Calculated properties

At the hybrid DFT (HSE06) level, the Mo_Ti defect in NbTiSi2As2 (P4mm) (on 1 of 4 sublattice sites) shows a density of states within about 0.4 eV of the Fermi level of 0.216 states/eV per atom. At the DFT (LDA) level, the Co_Mn defect in AlMnNb6 (Pm-3) (on 1 of 4 sublattice sites) shows a density of states within about 0.4 eV of the Fermi level of 0.840 states/eV per atom. According to hybrid DFT (HSE06), the Sb_As defect (4-fold site) in Co6BaAs4 (I4/mmm) (on 1 of 16 sublattice sites) has a density of states within about 0.4 eV of the Fermi level of 0.355 states/eV per atom. At the OFR2 level, Sc3ZnO (P63/m) shows a density of states within about 0.4 eV of the Fermi level of 0.808 states/eV per atom. At the DFT (PBEsol) level, La substituting for Sr (14-fold site) in Sr5As3 (P63/mcm) (1 in 30) shows a density of states within about 0.4 eV of the Fermi level of 0.310 states/eV per atom. At the SG4 level, the neutral Pd_Sc defect (site 2 of 2) in Pd12Sc3Sb (P4/mmm) (calculated in a cell of 32 atoms) shows a density of states within about 0.4 eV of the Fermi level of 0.702 states/eV per atom. At the DFT (PBEsol) level, NbMnRh6 (P4/mmm) shows a density of states within about 0.4 eV of the Fermi level of 0.933 states/eV per atom, a spin polarisation near the Fermi level of 23.97 % and a largest spin moment on one atom of 3.173 μB. At the DFT (r2SCAN) level, Mn3Cr4CeO12 (Im-3) (remark: not the ground state) shows a density of states within about 0.4 eV of the Fermi level of 0.254 states/eV per atom, a spin polarisation near the Fermi level of 76.71 % and a largest spin moment on one atom of 3.863 μB. According to DFT (PBEsol), GaCuAgTi (F-43m) has a density of states within about 0.4 eV of the Fermi level of 0.562 states/eV per atom. At the DFT (PBEsol) level, the neutral Va_Ge defect in Pt2Ge (I4/mmm) (calculated in a cell of 24 atoms) shows a density of states within about 0.4 eV of the Fermi level of 0.363 states/eV per atom. According to DFT (LDA), Co9WNbTi (Amm2) has a density of states within about 0.4 eV of the Fermi level of 1.112 states/eV per atom. At the vdW-DF3-opt1 level, Cu2SrO3 (Cmmm) shows a density of states within about 0.4 eV of the Fermi level of 0.303 states/eV per atom.